At the r2SCAN+rVV10 level, SnS-type Pb2STe monolayer, PbS side up and PbTe side down (clamped-lattice coherent switching, path coordinate s taken over all atoms) (remark: not checked against measurements) shows an energy at s = 0.12 Å relative to the initial state of 9.3 meV per 4-atom cell, an energy at s = 0.23 Å relative to the initial state of 24.1 meV per 4-atom cell, an energy at s = 0.37 Å relative to the initial state of 37.2 meV per 4-atom cell, an energy at s = 0.5 Å relative to the initial state of 39.3 meV per 4-atom cell, an energy at s = 0.59 Å relative to the initial state of 39.0 meV per 4-atom cell and an energy at s = 0.71 Å relative to the initial state of 35.1 meV per 4-atom cell.